Calculated properties

With PBEsol, we obtain for aluminum arsenide (AlAs) [F-43m] (sheared along [100] on (001), cell otherwise free to relax) a true shear stress (at 1.4% shear strain) of 0.73 GPa, a true shear stress (at 3.5% shear strain) of 1.81 GPa, a true shear stress (at 7% shear strain) of 3.61 GPa, a true shear stress (at 10.5% shear strain) of 5.36 GPa, a true shear stress (at 14% shear strain) of 7.09 GPa and a true shear stress (at 17.5% shear strain) of 8.61 GPa. With r2SCAN, we obtain for RuSi [Pm-3m] (in shear on (110) along [001], other stresses relaxed) a true shear stress (at 1.4% shear strain) of 1.05 GPa, a true shear stress (at 3.5% shear strain) of 2.86 GPa, a true shear stress (at 7% shear strain) of 6.33 GPa and a true shear stress (at 10.5% shear strain) of 9.78 GPa. With r2SCAN, we obtain for sodium chloride (NaCl) [Fm-3m] (sheared along [1-10] on (110), cell otherwise free to relax) (remark: past the first instability in r2SCAN) a true shear stress (at 20.1% shear strain) of 3.04 GPa, a true shear stress (at 21% shear strain) of 3.06 GPa, a true shear stress (at 22.4% shear strain) of 3.06 GPa, a true shear stress (at 24.5% shear strain) of 3.05 GPa and a true shear stress (at 28% shear strain) of 2.93 GPa. Calculations on platinum dialuminide (PtAl2) [Fm-3m] (fluorite phase, (001)[110] shear deformation with the remaining strain components free to relax) with PBEsol (remark: past the first instability in r2SCAN) yield a true shear stress (at 10.5% shear strain) of 4.67 GPa, a true shear stress (at 14% shear strain) of 5.90 GPa, a true shear stress (at 17.5% shear strain) of 6.71 GPa, a true shear stress (at 21% shear strain) of 7.22 GPa, a true shear stress (at 24.5% shear strain) of 7.89 GPa and a true shear stress (at 28% shear strain) of 8.40 GPa. Calculations on CuAl2 [I4/mcm] (C16 structure, in shear on (110) along [001], other stresses relaxed) with PBEsol (remark: past the first instability in r2SCAN) yield a true shear stress (at 38.5% shear strain) of 9.30 GPa and a true shear stress (at 42% shear strain) of 8.88 GPa. Calculations on ZrSi2 [Cmcm] (C49 structure, axes c < a < b, in shear on (010) along [001], other stresses relaxed) with PBEsol yield a true shear stress (at 1.4% shear strain) of 1.62 GPa, a true shear stress (at 3.5% shear strain) of 4.02 GPa, a true shear stress (at 7% shear strain) of 7.91 GPa, a true shear stress (at 10.5% shear strain) of 11.5 GPa, a true shear stress (at 14% shear strain) of 14.2 GPa and a true shear stress (at 17.5% shear strain) of 15.4 GPa. Calculations on silica (SiO2) [P41212] (low cristobalite, (010)[100] shear, all other stress components relaxed) with PBEsol yield a true shear stress (at 21% shear strain) of 5.14 GPa, a true shear stress (at 24.5% shear strain) of 5.94 GPa, a true shear stress (at 28% shear strain) of 6.74 GPa, a true shear stress (at 31.5% shear strain) of 7.63 GPa, a true shear stress (at 35% shear strain) of 8.53 GPa and a true shear stress (at 38.5% shear strain) of 9.55 GPa. Calculations on ruthenium (Ru) [P63/mmc] (sheared along [-12-10] on (10-11), cell otherwise free to relax) with PBEsol (remark: past the first instability in r2SCAN) yield a true shear stress (at 14% shear strain) of 24.1 GPa, a true shear stress (at 17.5% shear strain) of 26.9 GPa, a true shear stress (at 18.8% shear strain) of 27.2 GPa, a true shear stress (at 21% shear strain) of 26.5 GPa and a true shear stress (at 24.5% shear strain) of -4.73 GPa. With r2SCAN, we obtain for vanadium nitride (VN) [Fm-3m] (sheared along [110] on (001), cell otherwise free to relax) (remark: in r2SCAN the structure is unstable, or nearly so, even before it's strained; run without spin, though a magnetic state lies lower at the highest stress) a true shear stress (at 21% shear strain) of 21.5 GPa, a true shear stress (at 24.5% shear strain) of 24.6 GPa, a true shear stress (at 28% shear strain) of 27.9 GPa, a true shear stress (at 31.5% shear strain) of 30.9 GPa, a true shear stress (at 35% shear strain) of 33.3 GPa and a true shear stress (at 38.5% shear strain) of 34.1 GPa. With r2SCAN, we obtain for TiB2 [P6/mmm] (AlB2-type structure, in shear on (0001) along [2-1-10], other stresses relaxed) a true shear stress (at 1.4% shear strain) of 3.72 GPa, a true shear stress (at 3.5% shear strain) of 9.23 GPa, a true shear stress (at 7% shear strain) of 18.0 GPa, a true shear stress (at 10.5% shear strain) of 26.0 GPa, a true shear stress (at 14% shear strain) of 32.7 GPa and a true shear stress (at 17.5% shear strain) of 38.3 GPa. With PBEsol, we obtain for tantalum trialuminide (TaAl3) [I4/mmm] (D0₂₂-type, [1-11] shear on (110), only the resolved shear stress nonzero) (remark: past the first instability in r2SCAN) a true shear stress (at 21% shear strain) of 13.8 GPa, a true shear stress (at 22.8% shear strain) of 13.7 GPa and a true shear stress (at 24.5% shear strain) of 12.9 GPa. With r2SCAN, we obtain for aluminum antimonide (AlSb) [F-43m] (sheared along [1-10] on (111), cell otherwise free to relax) a true shear stress (at 1.4% shear strain) of 0.37 GPa, a true shear stress (at 3.5% shear strain) of 0.93 GPa, a true shear stress (at 7% shear strain) of 1.83 GPa, a true shear stress (at 10.5% shear strain) of 2.67 GPa, a true shear stress (at 14% shear strain) of 3.41 GPa and a true shear stress (at 17.5% shear strain) of 4.05 GPa.